1. the aqueous cleavage of the Si-O bond of Si(OH)3-OSi(OSiH3)3 (a cluster model of SiO2) by water (helped by H3PO4), 3 further explicit waters, etchant at 1 mol/L, associative path: r2SCAN-D4/SMD//B3LYP-D4 (remark: this method missed its lab check) Gibbs free energy of the reactant complex relative to the separated reactants at 25 °C 3.3 kJ/mol, free energy of the Si–O bond-forming transition state TS1 relative to the isolated reactants at 25 °C 61.6 kJ/mol, free energy ΔG of the reaction intermediate referenced to infinitely separated reactants (adduct, 25 °C) 46.9 kJ/mol, G_rel of the second TS (Si–O bond rupture with 2 H transfers, 25 °C, isolated reactants = 0) 56.4 kJ/mol, G(product complex) − G(separated reactants) at 25 °C 21.5 kJ/mol
2. aqueous Si(OH)3-N(CH3)SiH3 + F⁻ reaction (Si–N cleavage, SiCN cluster model), associative pathway, 3 additional explicit waters, etchant concentration 1 mol/L: LC-ωPBE-D3(BJ)/SMD//B3LYP-D4 (remark: this method missed its lab check) Gibbs free energy of the reactant complex relative to the separated reactants at 25 °C 21.9 kJ/mol, free energy of the Si–F bond-forming transition state TS1 relative to the isolated reactants at 25 °C 57.8 kJ/mol, relative Gibbs energy of intermediate 1 (adduct, 25 °C, separated reactants = 0) 42.4 kJ/mol, ΔG‡(TS2, H transfer) measured from the separated reactants at 25 °C 66.4 kJ/mol, relative Gibbs energy of the adduct INT2 (25 °C, separated reactants as zero) 53.9 kJ/mol, ΔG‡ for H transfer via TS3 measured from the separated reactants at 25 °C 57.7 kJ/mol
3. aqueous SiH(GeH3)(OH)-GeH3 + HF + H3O⁺ reaction (Si–Ge cleavage, SiGe cluster model), associative route in 1 M pre-associated etchant with 3 extra explicit solvent waters: LC-ωPBE-D3(BJ)/SMD//B3LYP-D4 (remark: this method missed its lab check) Gibbs free energy of the reactant complex relative to the separated reactants at 25 °C 20.0 kJ/mol, first transition-state Gibbs energy referenced to infinitely separated reactants (silicon–fluorine bond formation and 2 hydrogen transfers, 25 °C) 43.0 kJ/mol, free energy ΔG of the reaction intermediate referenced to infinitely separated reactants (adduct, 25 °C) 21.6 kJ/mol, G_rel of the second TS (Si–Ge bond rupture with 2 H transfers, 25 °C, isolated reactants = 0) 110.3 kJ/mol, G(product complex) − G(separated reactants) at 25 °C -78.7 kJ/mol
4. the aqueous oxidation of the Ge-Ge bond of GeH(GeH3)2-GeH3 (a cluster model of germanium) by H2O2 with NH3, 3 further explicit waters, etchant at 1 mol/L, its parts already together, one-step oxidation: PBE0-D3(BJ)/SMD//B3LYP-D4 (remark: this method missed its lab check) Gibbs free energy of the reactant complex relative to the separated reactants at 25 °C 18.9 kJ/mol, GTS − G_reactants (separated reactants) for making 2 Ge-O bonds and breaking Ge-Ge and O-O, at 25 °C 131.7 kJ/mol, G(product complex) − G(separated reactants) at 25 °C -301.5 kJ/mol